Computed values

r2SCAN+rVV10 with HSE06 band edges run on tetragonal SrNb4O6(001)/tetragonal Sr3Ti2O7(001) interface (remark: this method failed a lab check: a barrier's change between two metals on one substrate) finished: electron barrier = 0.391 eV, hole barrier = 3.06 eV
r2SCAN with HSE06 band edges run on Cd in contact with CdTe(001) (remark: this method failed a lab check: a barrier's change between two contacts on one III–V crystal; this method failed a lab check: a barrier's change between two nitrides or other such compounds on Si or Ge) finished: electron barrier = 0.179 eV, hole barrier = 1.06 eV [observed: Cd on CdTe: Schottky barrier for holes 1.18 eV]
r2SCAN+rVV10 with HSE06 band edges run on cubic YZn(110)/cubic ScNiSb(110) interface (remark: this method failed a lab check: a barrier's change between two metals on one substrate) finished: electron barrier = 0.217 eV, hole barrier = 0.144 eV
r2SCAN+rVV10 with HSE06 band edges run on Fm-3m Al(100) on Fd-3m ZnGa2O4(100), fit 4 (remark: this method failed a lab check: a barrier's change between two metals on one substrate) finished: electron barrier = 0.179 eV, hole barrier = 4.24 eV
r2SCAN with HSE06 band edges run on HfSi on Si(001), with segregated Al (remark: this method failed a lab check: a barrier's change on adding atoms) finished: electron barrier = 0.522 eV, hole barrier = 0.597 eV
r2SCAN+rVV10 with HSE06 band edges run on cubic ScNi2(100)/trigonal GaPO4(10-12) interface, lattice match 3 (remark: this method failed a lab check: a barrier's change between two metals on one substrate) finished: electron barrier = 1.32 eV, hole barrier = 5.39 eV
r2SCAN+rVV10 with HSE06 band edges run on cubic ZrN(100)/tetragonal LuVO4(110) interface (remark: this method failed a lab check: a barrier's change between two metals on one substrate) finished: electron barrier = 0.439 eV, hole barrier = 3.98 eV
r2SCAN+rVV10 with HSE06 band edges run on cubic K(111)/orthorhombic Cu3PSe4(010) interface (remark: this method failed a lab check: a barrier's change between two metals on one substrate) finished: electron barrier = 0.154 eV, hole barrier = 0.918 eV